Simulation summary

Compound; Space group; Functional; Remark; ΔHf [eV per atom]
ordered SrZr₀.₅Hf₀.₅O₃; Fm-3m, no. 225; r²SCAN; -; -3.6
GeSn3TeSe3; Amm2; optB88-vdW; doubtful: it includes the strain energy of another functional's geometry; -0.4
ZrGeO₄ (zirconium germanate); Cmmm, no. 65; GGA-PBEsol; -; -2.6
Sc₄RhNi₂Ga; R-3m, no. 166; MACE-MPA-0 (machine-learned potential); -; -0.7
CoPtNiGa; P4/nmm, no. 129; r²SCAN; doubtful: it includes the strain energy of another functional's geometry; -0.2
Cs₃AlF₆ (cesium hexafluoroaluminate); I4/mmm, no. 139; SevenNet-l3i5+D3(BJ) (machine-learned potential); -; -3.2
Nb₆CoPt; Pm-3, no. 200; r²SCAN; -; -0.3
SbGa₂NAs₂; Imm2, no. 44; r²SCAN+D3(BJ); doubtful: it includes the strain energy of another functional's geometry; 0.0
TaAuGa₂; P4/mmm, no. 123; AM05; -; -0.2
InYSe₂; Cmme, no. 67; r²SCAN; -; -1.3
Ba₂SrFeO₆; Fm-3m, no. 225; GGA-PBEsol; -; -2.2
ZrGe2; P6222; LDA; doubtful: it includes the strain energy of another functional's geometry; -0.6
ZrHfSnSe₆; P3m1, no. 156; MACE-MPA-0 (machine-learned potential); doubtful: it includes the strain energy of another functional's geometry; -1.0
LaZnAl2Sn; I4mm; r²SCAN+D3(BJ); doubtful: it includes the strain energy of another functional's geometry; -0.4
Y2MnNi4P3; P-4m2; r²SCAN; -; -1.0
ScAl₂B₅N₈; P3m1, no. 156; HSE06+D3(BJ); -; -0.4
Na4ZnP2; R-3m; GGA-PBEsol; -; -0.4
Nb₂CSb MAX phase; -; r²SCAN; -; -0.5
AgAlO2; R3m; MACE-MPA-0 (machine-learned potential); -; -1.7
Cr₇Ga; I4/mmm, no. 139; BLYP; doubtful: it includes the strain energy of another functional's geometry; 0.1
B₄P₂BiSb; P3m1, no. 156; RPA@r²SCAN; -; 0.2
LaRhZn; P-62m, no. 189; optB88-vdW; doubtful: it includes the strain energy of another functional's geometry; -0.7
Ni₇Cd; Fm-3m, no. 225; PET-OMat-S (machine-learned potential); -; 0.1
ordered Mg₀.₅Zn₀.₅S; P3m1, no. 156; HSE; -; -1.3
YAgSe2; C2/m; PET-OMAD-S (machine-learned potential); -; -1.2
ordered In₀.₈Ga₀.₂As₀.₂Sb₀.₈; Imm2, no. 44; GGA-PBEsol; -; -0.1
Zn₃MgO; Pm-3m, no. 221; r²SCAN+rVV10; -; -0.1
MgCdHgTe₃; C222₁, no. 20; r²SCAN+D4; doubtful: it includes the strain energy of another functional's geometry; -0.6
Nb10Sn7; P-31m; TM; -; -0.3
Nb₂WCo₄Pt; Pmmm, no. 47; r²SCAN; -; 0.0
PbMgYTaO₆; F-43m, no. 216; r²SCAN; -; -2.8
TaMoCo₅Ni; P4/mmm, no. 123; RPA@PBEsol; doubtful: it includes the strain energy of another functional's geometry; -0.1